First-principles data

Within DFT (PBEsol), CsKLiInCl6 [P3m1, No. 156] is found to have an E_f of -1.70 eV per atom.
InGaSSe [C2/m, No. 12] was studied in r2SCAN meta-GGA (remark: doubtful: it includes the strain energy of another functional's geometry), where its E_f equals -0.62 eV per atom.
Within DFT-LDA, Mg2HgZnSe4 [R3m] is found to have an E_f of -0.81 eV per atom.
SrAs2 [P21/m, No. 11] was studied in SCAN (remark: doubtful: it includes the strain energy of another functional's geometry), where its E_f equals -0.88 eV per atom.
Within SevenNet-l3i5 (machine-learned potential), Hf2NbCN2 [Imm2, No. 44] is found to have an E_f of -1.35 eV per atom.
Within DFT-LDA, Sn6CSi3 [R3m] (remark: doubtful: it includes the strain energy of another functional's geometry) is found to have an E_f of 0.37 eV per atom.
Within mBEEF, BaCu2 [P6/mmm, No. 191] is found to have an E_f of -0.07 eV per atom.
CaPtH4 [Immm, No. 71] was studied in HSE06 hybrid DFT (remark: doubtful: it includes the strain energy of another functional's geometry), where its E_f equals -0.56 eV per atom.
Within HSE06 hybrid DFT, Ti3Ir2CuGa2Al [Amm2] is found to have an E_f of -0.78 eV per atom.
ZnMoN2 [P63/mmc, No. 194] was studied in DFT (PBEsol), where its E_f equals -0.44 eV per atom.
BaAu2Ga2 [I4/mmm, No. 139] was studied in DFT-LDA (remark: doubtful: it includes the strain energy of another functional's geometry), where its E_f equals -0.60 eV per atom.
ScSeF [C2/m] was studied in rVV10, where its E_f equals -2.66 eV per atom.
HfTiWPd [P4mm, No. 99] was studied in DFT (PBEsol), where its E_f equals -0.36 eV per atom.
In5SnBi2SbTe [P1] was studied in optB86b-vdW (remark: doubtful: it includes the strain energy of another functional's geometry), where its E_f equals -0.02 eV per atom.
Within optB88-vdW, B2NP [P3m1, No. 156] is found to have an E_f of -0.46 eV per atom.
Within rSCAN, ZrTiN [Cmmm, No. 65] (remark: doubtful: it includes the strain energy of another functional's geometry) is found to have an E_f of -1.43 eV per atom.